DFT results

crystal; space group; case; functional; electron effective mass m* [m_0]
Al3GaCaO7; C2; carriers: electrons; HSE06 with spin-orbit coupling where it matters, over all directions; 0.44